{"formula": "Al₃CuGe₂Zr₃", "sg": "No. 189", "case": "Ga(Ge) center, on 1 of 6 sublattice sites", "xc": "DFT (PBEsol)", "substitution energy [eV]": 0.2}
{"formula": "AsCu₃S₄", "sg": "No. 215", "case": "neutral Znᵢ center, 32 atoms per supercell, pure elements as reference", "xc": "DFT (r2SCAN)", "remark": "doubtful: a label or description may not fit the structure that was computed", "formation energy [eV]": 0.3}
{"formula": "O₃Rb₂Sn₂", "sg": "No. 166", "case": "Bi(Sn) center, 25% Bi-doped", "xc": "DFT (PBEsol)", "calculated widest gap near the Fermi level [eV]": 0.652, "calculated gap between filled and empty levels [eV]": 0.000}
{"formula": "C40 VSi2", "sg": "P6222", "xc": "OFR2", "density of states within about 0.4 eV of the Fermi level [states/eV per atom]": 0.458}
{"formula": "AuCuZr", "sg": "No. 107", "xc": "MACE-MPA-0 (machine-learned potential)", "elastic constant C44 [GPa]": 39.75, "Poisson's ratio (Hill average)": 0.416}
{"formula": "AsHf₂P", "sg": "No. 194", "xc": "PET-MAD-S 1.6 (machine-learned potential)", "shear modulus (Hill average) [GPa]": 81.34, "Young's modulus (Hill average) [GPa]": 204.3, "elastic constant C11 [GPa]": 214.2, "elastic constant C12 [GPa]": 86.71, "elastic constant C13 [GPa]": 107.9, "elastic constant C33 [GPa]": 223.8}
{"formula": "CuAl4", "sg": "R-3m", "case": "(10-11) surface, 12.1 Å film", "xc": "hybrid DFT (HSE06)", "density of states within about 0.2 eV of the Fermi level [states/eV per atom]": 0.302}
{"formula": "beryllium diphosphide (BeP₂)", "sg": "No. 15", "case": "(001) facet, thickness t = 7.5 Å", "xc": "hybrid DFT (HSE06)", "electron affinity [eV]": 3.5}
{"formula": "Nb₄Ta₅", "sg": "No. 69", "xc": "r²SCAN+D3(BJ)", "volume [Å³ per atom]": 18}
{"formula": "Ge₃O₉PbSi", "sg": "No. 188", "xc": "MACE-MPA-0 (machine-learned potential)", "highest zone-centre vibration of the computed cell [cm⁻¹]": 891.3}
{"formula": "AsGaSZn", "sg": "No. 160", "xc": "sX-LDA", "calculated band gap [eV]": 1.5}
{"formula": "S₄SnZr", "sg": "No. 11", "case": "freestanding sheet, number of layers: 2", "xc": "rVV10", "electron affinity [eV]": 5.6}
{"formula": "D03 Cu3Al", "case": "substitutional Bi impurity at the Al site, dopant: Bi, 25%", "xc": "HSE12", "remark": "doubtful", "density of states within about 0.4 eV of the Fermi level [states/eV per atom]": 0.244}
{"formula": "AlCuNiZr", "sg": "No. 216", "case": "Au(Cu) center, on 1 of 8 sublattice sites", "xc": "hybrid DFT (HSE06)", "density of states within about 0.4 eV of the Fermi level [states/eV per atom]": 0.324}
{"formula": "cesium calcium iodide (CsCaI₃)", "sg": "No. 167", "case": "neutral Iᵢ center, 30-site supercell", "xc": "DFT (PBEsol)", "net spin moment of the cell [μB]": 1}
{"formula": "Ir₃NiSi₂", "sg": "No. 115", "case": "Ge(Si) center, on 1 of 8 sublattice sites", "xc": "DFT (LDA)", "density of states within about 0.4 eV of the Fermi level [states/eV per atom]": 0.653}